{"formula": "beta-MgPd3", "sg": "Pm-3m", "xc": "r²SCAN", "states at the Fermi level per eV per atom of its element (Pd 4d)": 1.01}
{"formula": "cubic Al₁₂AuY₄", "sg": "Im3̄m, #229", "xc": "r²SCAN", "states at the Fermi level per eV per atom of its element (Y 4d)": 0.52, "states at the Fermi level per eV per atom of its element (Au 5d)": 0.080, "states at the Fermi level per eV per atom of its element (Al 3p)": 0.18}
{"formula": "rhombohedral AgAu₄Zn₁₀", "sg": "R3̄m, #166", "xc": "r²SCAN", "states at the Fermi level per eV per atom of its element (Ag 4d)": 0.031, "states at the Fermi level per eV per atom of its element (Au 5d)": 0.048, "states at the Fermi level per eV per atom of its element (Zn 3d)": 0.005}
{"formula": "cubic Br₁₂Ca₃Cs₄Li", "sg": "Im3̄m, #229", "xc": "r²SCAN+rVV10", "states at the Fermi level per eV per atom of its element (Ca 3d)": 0.022, "states at the Fermi level per eV per atom of its element (Br 4p)": 1.08}
{"formula": "orthorhombic Ag₄Ga₃Zn", "sg": "Immm, #71", "xc": "r²SCAN", "states at the Fermi level per eV per atom of its element (Ag 4d)": 0.048, "states at the Fermi level per eV per atom of its element (Zn 3d)": 0.007, "states at the Fermi level per eV per atom of its element (Ga 4s)": 0.10, "states at the Fermi level per eV per atom of its element (Ga 4p)": 0.32}
{"formula": "Rh3Zn8", "sg": "C2/m", "xc": "r²SCAN", "states at the Fermi level per eV per atom of its element (Rh 4d)": 0.54, "states at the Fermi level per eV per atom of its element (Zn 3d)": 0.009}
{"formula": "orthorhombic AgHf₂Sc", "sg": "Pmma, #51", "xc": "r²SCAN", "states at the Fermi level per eV per atom of its element (Sc 3d)": 0.98, "states at the Fermi level per eV per atom of its element (Hf 5d)": 0.61, "states at the Fermi level per eV per atom of its element (Ag 4d)": 0.072}
{"formula": "monoclinic ClK₅O", "sg": "C2/c, #15", "xc": "r²SCAN+rVV10", "states at the Fermi level per eV per atom of its element (O 2p)": 0.10, "states at the Fermi level per eV per atom of its element (Cl 3p)": 0.043}
{"formula": "orthorhombic AgGeLa₄N", "sg": "Cmcm, #63", "xc": "r²SCAN", "states at the Fermi level per eV per atom of its element (La 5d)": 0.18, "states at the Fermi level per eV per atom of its element (La 4f)": 0.014, "states at the Fermi level per eV per atom of its element (Ag 4d)": 0.016, "states at the Fermi level per eV per atom of its element (Ge 4s)": 0.001, "states at the Fermi level per eV per atom of its element (Ge 4p)": 0.015, "states at the Fermi level per eV per atom of its element (N 2p)": 0.014}
{"formula": "cubic Fe₂O₇Y₂", "sg": "Fd3̄m, #227", "xc": "r²SCAN+U", "states at the Fermi level per eV per atom of its element (Y 4d)": 0.015, "states at the Fermi level per eV per atom of its element (Fe 3d)": 0.18, "states at the Fermi level per eV per atom of its element (O 2p)": 0.20}
{"formula": "monoclinic Al₃GaLa₃", "sg": "C2/m, #12", "xc": "r²SCAN", "states at the Fermi level per eV per atom of its element (La 5d)": 0.72, "states at the Fermi level per eV per atom of its element (La 4f)": 0.057, "states at the Fermi level per eV per atom of its element (Ga 4s)": 0.019, "states at the Fermi level per eV per atom of its element (Ga 4p)": 0.15, "states at the Fermi level per eV per atom of its element (Al 3p)": 0.26}
{"formula": "orthorhombic AlRhRuY₂", "sg": "Imm2, #44", "xc": "r²SCAN", "states at the Fermi level per eV per atom of its element (Y 4d)": 0.45, "states at the Fermi level per eV per atom of its element (Ru 4d)": 0.55, "states at the Fermi level per eV per atom of its element (Rh 4d)": 0.28, "states at the Fermi level per eV per atom of its element (Al 3p)": 0.36}